First-principles data

Compound; Space group; System; Method; Remark; Result
ordered Cd0.4Hg0.4Zn0.2Te; Imm2; -; PET-OMat-S (machine-learned potential); -; formation energy per atom -0.33 eV atom⁻¹
B3P2Bi; P3m1; -; r²SCAN; without LO-TO splitting; highest-frequency Γ mode without LO–TO splitting 796 cm⁻¹
AsCdSbSn; R3m; uniaxial [0001] strain of +4.5%; PBEsol+D3(BJ); -; "electronic density of states near the Fermi level (within about 0.2 eV) 0.107 states/eV per atom; strain energy 12.03 meV atom⁻¹; uniaxial stress (tension positive) 2.925 GPa"
Mo3SSe4Te; Cm; -; optB88-vdW; -; atomic volume 22.1 A^3/atom
Sc2NiSb; Amm2; -; HSE; -; B0 95 GPa
Ca2F6Hg; Immm; +1.2% equibiaxial strain in (001); r²SCAN; -; atomic volume 13.9 A^3/atom
CuS2Sc; P3m1; -; HSE; -; formation energy per atom -1.51 eV atom⁻¹
Sb2Sn2Te5; Cm; -; r²SCAN+SOC; -; computed VBM–CBM gap 0.00 eV
ordered In0.8Al0.2Sb; I-4m2; under +1.5% shear between [110] and [001]; r²SCAN; without LO-TO splitting; highest-frequency Γ mode without LO–TO splitting 305 cm⁻¹
Ag2Au3; C2/m; -1.2% equibiaxial strain in (001); r²SCAN; without LO-TO splitting; highest-frequency Γ mode without LO–TO splitting 155 cm⁻¹
Cd3SSe2; C2/m; -; HSE; -; computed lowest direct bandgap 0.801 eV
CaCdCl2H2O2; P3m1; -; BEEF-vdW; -; lowest ω_opt(Γ) (< 0 if imaginary) 32.70 cm⁻¹